Calculated properties

Within G0W0@ωB97X-D3(BJ)//ωB97X-D3(BJ), gaseous AlMe(OH)2 (name: dihydroxo(methyl)aluminium) (remark: not checked against measurements) is found to have a binding energy of occupied level 2 (counted from the highest, with levels of like energy grouped) of 11.8 eV, a binding energy of occupied level 3 (counted from the highest, with levels of like energy grouped) of 12.4 eV, a binding energy of occupied level 4 (counted from the highest, with levels of like energy grouped) of 12.6 eV, a binding energy of occupied level 5 (counted from the highest, with levels of like energy grouped) of 13.1 eV, a binding energy of occupied level 6 (counted from the highest, with levels of like energy grouped) of 14.2 eV and a binding energy of occupied level 7 (counted from the highest, with levels of like energy grouped) of 16.9 eV. Within G0W0@ωB97X-D3(BJ)//ωB97X-D3(BJ), gaseous GaFBr2 (name: dibromofluorogallium) (remark: not checked against measurements) is found to have a binding energy of occupied level 2 (counted from the highest, with levels of like energy grouped) of 11.8 eV, a binding energy of occupied level 3 (counted from the highest, with levels of like energy grouped) of 12.0 eV, a binding energy of occupied level 4 (counted from the highest, with levels of like energy grouped) of 12.7 eV, a binding energy of occupied level 5 (counted from the highest, with levels of like energy grouped) of 14.3 eV, a binding energy of occupied level 6 (counted from the highest, with levels of like energy grouped) of 14.8 eV and a binding energy of occupied level 7 (counted from the highest, with levels of like energy grouped) of 14.9 eV. gaseous Ga(EtCp)Me2 (name: (ethylcyclopentadienyl)dimethylgallium) was studied in G0W0@ωB97X-D3(BJ)//ωB97X-D3(BJ) (remark: not checked against measurements), where its binding energy of occupied level 2 (counted from the highest, with levels of like energy grouped) equals 8.3 eV, its binding energy of occupied level 3 (counted from the highest, with levels of like energy grouped) equals 9.9 eV, its binding energy of occupied level 4 (counted from the highest, with levels of like energy grouped) equals 11.3 eV, its binding energy of occupied level 5 (counted from the highest, with levels of like energy grouped) equals 12.0 eV, its binding energy of occupied level 6 (counted from the highest, with levels of like energy grouped) equals 13.0 eV and its binding energy of occupied level 7 (counted from the highest, with levels of like energy grouped) equals 13.6 eV. Within G0W0@ωB97X-D3(BJ)//ωB97X-D3(BJ), gaseous ZnEt(NEtMe) (name: ethyl(ethylmethylamido)zinc) (remark: not checked against measurements) is found to have a binding energy of occupied level 2 (counted from the highest, with levels of like energy grouped) of 9.6 eV, a binding energy of occupied level 3 (counted from the highest, with levels of like energy grouped) of 11.3 eV, a binding energy of occupied level 4 (counted from the highest, with levels of like energy grouped) of 12.3 eV, a binding energy of occupied level 5 (counted from the highest, with levels of like energy grouped) of 12.3 eV, a binding energy of occupied level 6 (counted from the highest, with levels of like energy grouped) of 12.5 eV and a binding energy of occupied level 7 (counted from the highest, with levels of like energy grouped) of 12.7 eV. gaseous InMe2(OSiH3) (name: dimethyl(siloxo)indium) was studied in G0W0@ωB97X-D3(BJ)//ωB97X-D3(BJ) (remark: not checked against measurements), where its binding energy of occupied level 2 (counted from the highest, with levels of like energy grouped) equals 10.5 eV, its binding energy of occupied level 3 (counted from the highest, with levels of like energy grouped) equals 10.6 eV, its binding energy of occupied level 4 (counted from the highest, with levels of like energy grouped) equals 11.8 eV, its binding energy of occupied level 5 (counted from the highest, with levels of like energy grouped) equals 12.7 eV, its binding energy of occupied level 6 (counted from the highest, with levels of like energy grouped) equals 12.7 eV and its binding energy of occupied level 7 (counted from the highest, with levels of like energy grouped) equals 14.2 eV.